Simulation summary

Q: What does DFT-PBEsol give for Rb3VSeTe3 (space group R3m, No. 160)?
A: The elastic tensor component C44 is 5.21 GPa.

Task: estimate the DFT-r2SCAN result for Sb2CuCS2 (space group P3m1, No. 156).
Answer: mass per unit volume 5.454 g/cm^3, avg. NN distance r_NN 2.352 angstrom, cell parameter a 3.608 angstrom, cell length c 10.35 angstrom and mean distance between the Sb site and its first-shell neighbors 2.566 angstrom

Q: What does DFT-r2SCAN give for MgCd3O4 (space group Pmmm, No. 47) (-1.5% isotropic strain within the (001) plane)?
A: The strain-induced change in total energy is 4.379 meV atom⁻¹ and the mean in-plane stress σ_∥ (positive = tensile) is -3.657 GPa.

Q: What does DFT-HSE06 give for BaTiAs2O8 (space group C2/m, No. 12)?
A: The enthalpy of formation is -2.22 eV/atom.

Task: estimate the DFT-r2SCAN result for CaAg2Sn2 (space group I4/mmm, No. 139).
Answer: electronic density of states near the Fermi level (within about 0.2 eV) 0.334 states/eV per atom

Task: estimate the MS0 result for Fe9O10 (space group P-1, No. 2) (remark: not the ground state).
Answer: net magnetic moment μ 2.00 μ_B/atom

Q: What does DFT-PBEsol give for CsHS (space group P21/m)?
A: The enthalpy of formation is -0.82 eV/atom.
Experiment gives CsHS (Pm-3m) a formation enthalpy of -263.2 kJ/mol.

Task: estimate the DFT-PBEsol result for Cd5Mg2Te7 (space group R3m, No. 160) ([0001] axis strained uniaxially by -1.6%).
Answer: computed VBM–CBM gap 0.95 eV